Simulation summary

* tetragonal Mg4CuO5 [I4/mmm]: r2SCAN+D4 magnetic moment 0.10 μB/atom